DFT results

MnAl (space group Pm-3m, #221), +0.75% uniaxial strain parallel to [111] by TM => cell volume per atom 12.5 Å3/atom
InGa6P4Sb3 (space group Cm, #8), +1.5% uniaxial strain parallel to [010] by SevenNet-l3i5 (machine-learned potential) => cell volume per atom 25.2 Å3/atom
AgAu7CuSn2 (space group Cm, #8), -1.5% uniaxial strain parallel to [100] by PBEsol => cell volume per atom 18.2 Å3/atom
NiAu (space group Pm-3m) by EAM (force field) => cell volume per atom 13.9 Å3/atom